Computed values

compound, system, method, remark, result
"solid Zr(C6H8B)(C7H7) (C6H8B has SMILES CB1C=C[CH-]C=C1, C7H7 has SMILES C1=CC=C[CH-]C=C1)", "molecular crystal, orthorhombic, Pbca, Z = 8", rev-vdW-DF2, this method missed its lab check on differences between like compounds; this functional's sublimation energies depend on the pseudopotentials, "static-lattice sublimation energy 115.2 kJ mol⁻¹; ΔH_subl at 298 K (est., static energy less 2RT) 110.2 kJ mol⁻¹; cohesive energy of the crystal relative to unrelaxed molecules 117.7 kJ mol⁻¹; ΔE_intra (crystal conformation → relaxed gas-phase conformation) -2.5 kJ mol⁻¹"
B1 magnesium oxide, "Co_{Mg}, energetically preferred configuration in each charge state", HSE06, the supercell may bias an open shell's anisotropy; a doubtful electronic state; not checked against measurements, "ε(0/-1) − E_VBM at ΔV/V = -1.5% (hydrostatic) 5.116 eV; ε(0/-1) − E_VBM at ΔV/V = +1.5% (hydrostatic) 5.029 eV; defect level E(0/-1) − Ev, (001) biaxial strain of -2% 5.096 eV; defect level E(0/-1) − Ev, (001) biaxial strain of +2% 4.961 eV; (0/-1) charge transition level above the VBM at -1% strain under uniaxial stress along [110] 5.057 eV; (0/-1) charge transition level above the VBM at +1% strain under uniaxial stress along [110] 5.008 eV"
"cadmium-doped HfO2 in the polar Pca2_1 phase, Cd on 6.25% of cation sites with compensating V_O on 3.12% of O sites", "zero external stress, random alloy modelled by one Hf30Cd2O62 SQS", r²SCAN, not checked against measurements, lattice parameter a 5.250 angstrom; lattice constant b 5.028 angstrom; c-axis length 5.098 angstrom
amorphous Ta2O5 with 4.7 OH per nm², "reaction O-H* + Hf(OtBu)4 → O-Hf(OtBu)3* + tBuOH (Hf(OtBu)4 = tetrakis(tert-butoxo)hafnium), 1.27 nm² cell", HSE06-D3(BJ)//r2SCAN+rVV10, not checked against measurements; one patch of a glass that a learned potential made; the slab has a lower form, reaction energy from the separated reactants to the adsorbed products -2.42 eV; overall energy change of reaction from isolated reactants to isolated products -1.55 eV; E_des of the gaseous product 0.88 eV